Calculated properties

Mo(110)-(2×1) with 0.5 ML of O in threefold hollow sites, C atom (in C13H17HfO; bonded to 3 H and O) of reacted Hf(MeCp)2Me(OMe) (split into C13H17HfO (on Mo and O) and CH3 (on Mo)), coverage = 0.55/nm2 | PBEsol ΔSCF on r2SCAN+rVV10 geometries (remark: not checked against measurements; other products may be lower) | core-level C 1s binding-energy shift (relative to C bonded to 3 H and O in gaseous Hf(MeCp)2Me(OMe), after adding the adsorbate-free surface's work function): -0.53 eV
In-Ga-Zn oxide (amorphous, 5:1:6 metal atomic ratio), In atom (neighbours O at 2.01, 2.05, 2.25 and 2.54 Å; nearest metal In at 3.24 Å; 2.13 Å from the defect) with the most spin in its sphere at an O vacancy (charge +1; the missing O was bonded to 2 In and 2 Zn; nearest metals Zn at 2.1 Å, In at 2.1 Å, Zn at 2.2 Å, In at 2.3 Å and Ga at 3.7 Å) | HSE06 on r2SCAN geometries (remark: a learned potential made the glass; the structure isn't a minimum in HSE06; it may ionize in a larger cell; this form is never the stable one in HSE06) | local s spin magnetization inside the PAW sphere: 0.098 electrons | atomic p spin population (PAW sphere): 0.057 electrons | atomic d spin population ρ_d within the PAW radius: 0.011 electrons
ordered Hf0.5Zr0.5O2 [Pc, No. 7], (La_Zr–Y_Hf) defect complex, polar orthorhombic phase, Hf and Zr in alternate (001) planes, charge -1, spin 1/2, about C1 symmetry, nucleus: Y with 7 O at 2.19 to 2.31 Å, part of the defect, 4.5 Å from the atom with the most spin | hybrid DFT (HSE06) (remark: this charge is never the stable one; the isotropic part lacks core polarization) | ⁸⁹Y Fermi contact coupling a_iso: -0.03 MHz | ⁸⁹Y dipolar hyperfine coupling constant T (A∥ = A_iso + 2T): -0.03 MHz
α-gallium nitride, (Be_Ga–F_N) defect complex, charge -1, C1 but nearly Cs symmetry, local vibrational mode: the 2nd highest of 4, in a phonon gap | RPBE at r2SCAN's lattice (remark: its lab check passed, but had no case like this) | harmonic vibrational frequency: 468 cm-1
H3PO4-assisted hydrolysis of the Si–N bond in the silicon nitride cluster model Si(NH2)F2-N(SiH3)2 in aqueous solution, with 3 extra explicit water molecules and 1 M etchant, via an associative route | ωB97M-V/SMD//B3LYP-D4 (remark: this method missed its lab check) | Gibbs free energy of the first transition state (Si-O bond formation) relative to the separated reactants at 25 °C: 32.6 kJ/mol
a shorted capacitor of wurtzite AlN (0001) between Pt(111) electrodes, 8 cation planes thick, fcc Pt strained to fit the film, abrupt single-domain model, with 1 N removed and 1 O added for each outermost cation at its top interface, polarized away from the top interface | r2SCAN+rVV10 (remark: not checked against measurements) | mean cation–anion relative polar displacement along the plane normal in the bulk: 0.59 angstrom
amorphous indium antimony oxide (In:Sb = 5:1 in atomic ratio) with interstitial hydrogen, q = +1, H attached to an O that binds In at 2.07 Å and 2.15 Å, with the second-nearest O 1.68 Å from H | DFT (r2SCAN) (remark: a learned potential made the glass; this method's wavenumbers just missed their lab check) | harmonic O–H stretch wavenumber: 3117 cm-1 | O-H bond length: 0.994 angstrom | net atomic charge of H from Bader analysis: 0.63 e
CoSi [P213], free-standing 0.76 nm thick (111) film, 12 atomic layers, unlike faces with the top one Co-terminated and cut 0.71 Å above the next Si layer, with 3 O atoms/nm² adsorbed in an ordered layer on the top face, 300 K, current along [10-1] | DFT (r2SCAN) (remark: not checked against measurements; magnetic here, unlike the bulk, perhaps spuriously; functionals differ widely on its moments; very sensitive to the Fermi level) | ballistic conductance per unit width at E − E_F = -0.2 eV: 1.56 G₀/nm | ballistic conductance per unit width at E − E_F = -0.1 eV: 1.81 G₀/nm | ballistic conductance per unit width at E − E_F = +0.1 eV: 1.09 G₀/nm | ballistic conductance per unit width at E − E_F = +0.2 eV: 1.62 G₀/nm
PtAl2 (platinum dialuminide) [Fm-3m, No. 225], unsupported (110) film with a thickness of 0.63 nm, made, 3 atomic layers thick, [1-10] transport direction, T = 300 K | RPBE on rescaled r2SCAN geometries (remark: not checked against measurements) | ballistic Landauer conductance per width: 5.90 G₀/nm | specific ballistic conductance G_b/A: 0.721 ×10¹⁵ S/m² | area-normalized ballistic conductance relative to bulk: 0.833 | fraction of bulk conductivity at the same constant scattering time: 0.603
bare β-Mo2N(001), etch step *NH + HBr(g) → Br (on 3 Mo) + *NH-H (HBr splitting its H-Br bond; once the site has reacted with 1 HBr), 1.44 nm² cell | rev-vdW-DF2//r2SCAN+rVV10 (remark: not checked against measurements; a barrierless path may exist; a higher saddle may lie on the way; a lower path may exist; its electronic state is in doubt; r2SCAN+rVV10's magnetism here may be an artefact; the saddle covers only a later part of the step; the saddle covers only part of the step; the surface is metastable, as it has a lower form) | activation barrier in the reverse direction: 0.77 eV
splitting of the silicon–oxygen bond in Si(OH)F2-OH by an F⁻ ion in water, with 3 extra explicit water molecules and 1 M etchant, via an associative route other than the lowest route identified | DLPNO-CCSD(T)/CBS//B3LYP-D4 plus ωB97M-V/SMD solvation (remark: this method missed its lab check) | Δ‡G at 25 °C (greatest increase from the reactants or any preceding local minimum): 103.0 kJ/mol
NH2/NH-terminated β-Si3N4(0001) (6.0 NH2 nm⁻², 6.0 NH nm⁻²), band of the antisymmetric N-C stretch of CH3 bonded to N (mixed with the rock of CH3 bonded to N; 2 modes per cell) at the reacting site after the step N-H* + HfCp(NMe2)3 → N-Hf(C5H5)(NMe2)2* + HNMe2, 1.5 nm² per periodic cell | rev-vdW-DF2 (remark: the product may have lower forms) | mean length of the bonds involved in the stretch: 1.456 angstrom
x = 1.5 composition of a-SiOₓ modeled by Si44O66, reaction Si-O + H2 → Si-H + H-O of one molecule with one Si-O bond, scission of a representative 1.6 Å bond, with 4 O around the attacked silicon and 2 Si subtending 156° at the leaving oxygen | PBE0-D3(BJ) on r2SCAN+rVV10 geometries (remark: the same calculation in r2SCAN+rVV10 missed its lab check on reaction energies; the glass is a bond-switching model; the attacked bond doesn't fully break) | Δ_rE relative to the infinitely separated molecule and glass, negative if exoergic: 1.46 eV
amorphous gallium zinc oxide with an atomic Ga:Zn ratio of 5:1, O atom (bonded to 3 Ga; 2.62 Å from the defect) at interstitial H (charge +1; as a hydroxyl; nearest metals Ga at 2.3 Å, Ga at 2.5 Å, Zn at 2.6 Å, Ga at 2.6 Å and Zn at 3.1 Å) | DFT (r2SCAN) (remark: such values missed their lab check; a learned potential made the glass) | ¹⁷O C_Q: 6.40 MHz | η_Q: 0.47
6-layer stack of WSe2 in AbA BcB CaC AbA CaC BcB stacking, stacking notation starts at the bottom, capitals mark anions | DFT (LDA) (remark: not checked against measurements) | lattice parameter fixed to that of the isolated monolayer: 3.252 angstrom | potential step (top vacuum minus bottom vacuum): -65.4 mV | vertical 2D polarization (up is positive): -0.579 pC/m
clean (111) surface of aluminum, Si atom (bonded to 2 N and 2 C) of intact adsorbed SiMe2(NMe2)2, coverage = 0.91/nm2 | r2SCAN on r2SCAN+rVV10 geometries (remark: the hole is probably overscreened in this small cell) | QTAIM charge of Si in the presence of the core hole, including the hole's charge: 2.29 e | extra electrons in the adsorbate's Bader volumes with the core hole relative to the ground state (overestimate of charge transfer): 0.36
zincblende gallium phosphide [F-43m, No. 216], Pd_Ga, lowest-energy structure taken separately for each charge | hybrid DFT (HSE06) (remark: not checked against measurements) | lowest diagonal component of the elastic dipole tensor in its principal axes, for charge state -2 and a Fermi level at the valence band edge (positive if it swells the crystal): -5.1 eV | intermediate principal value of the elastic dipole tensor (positive = expansive) for charge state -2, Fermi level at the VBM: 2.1 eV | largest eigenvalue of the defect force-dipole tensor at charge -2, with the Fermi level at the valence band edge (positive when the defect expands the lattice): 2.1 eV
ScAl [Pm-3m, No. 221], anti-site disordering, long-range order 0.00, with 1 for full order and 0 for random, initialized ferromagnetically, frozen ions, averaged over directions, 1/ρ = 1/ρ↑ + 1/ρ↓ | PBEsol + Kubo-Greenwood (remark: not checked against measurements; spin mixing could raise it; the lattice partly rebuilt itself on relaxing; a cell changed shape, which a film might not allow; relaxed without spin) | residual (zero-temperature) resistivity: 169 μΩ-cm
CdF2(111) facet, reaction Cd* + F* + Hacac(g) → Cd(acac)* + HF(g) at a top Cd atom (originally bonded to 7 F), 1.50 nm² slab cell | rev-vdW-DF2//r2SCAN+rVV10 (remark: not checked against measurements) | reaction energy of ligand uptake: 0.18 eV
hydroxylated monoclinic HfO2(-111), with 2.3 terminal OH and 2.3 bridging OH per nm², reaction O-H* + O-WF5* → (O)2WF4* + HF (later ligand exchange; following O-H* + WF6 → O-WF5* + HF; the grafted W is bonded to two O of the surface), 1.31 nm² cell | HSE06-D3(BJ)//r2SCAN+rVV10 (remark: not checked against measurements) | reaction energy ΔE with the products at infinite separation: 1.91 eV | reaction energy with the products still adsorbed: 1.28 eV | E_des of the gas-phase product: 0.63 eV
Si(110) with a single hydrogen atom chemisorbed on each first-layer silicon atom, etch step F2(g) → F (on a further H) + F (on a further Si), with the surface's Si-H parted, which frees HF (the first reaction of F2 near the Si-H end group's bond of (*Si)(*SiH)2SiH), A_cell = 1.25 nm² | r2SCAN+rVV10 (remark: its k-points omit Γ, so the gap may be too wide) | vacuum-referenced highest occupied eigenvalue of the slab prior to the step: -5.31 eV | lowest unoccupied orbital energy of the initial slab on the absolute vacuum scale: -3.23 eV
the reaction CH3CH2OH* → CH3CHOH* + H* on Ru(0001) precovered with 5.9 Cl per nm², 1.02 nm² cell | rev-vdW-DF2 (remark: this method missed its lab check on clean surfaces' barriers) | activation barrier relative to the adsorbed reactant: 0.93 eV | E_TS − E(separately adsorbed products): 0.63 eV | difference in gas-referenced transition-state energy between the covered and clean surfaces (covered − clean): 0.15 eV
In-Ga-Zn oxide (amorphous, 2:3:1 metal atomic ratio), O atom (bonded to 1 In and 2 Ga at 1.84 to 2.08 Å), pristine structure from quench run 6 | HSE06 on r2SCAN geometries (remark: such values missed their lab check; a learned potential made the glass; the sign means little, as η is near 1) | ¹⁷O C_Q: 3.93 MHz
Cu (copper) [Fm-3m, No. 225], randomly distributed substitutional Rh on Cu sites, 12.0 defects per 100 lattice sites, static lattice, directionally averaged | r2SCAN + Kubo-Greenwood on PBEsol geometries | residual (zero-temperature) resistivity: 41.5 μΩ-cm | ρ_res/c (c = defect concentration): 3.5 μΩ cm per % of sites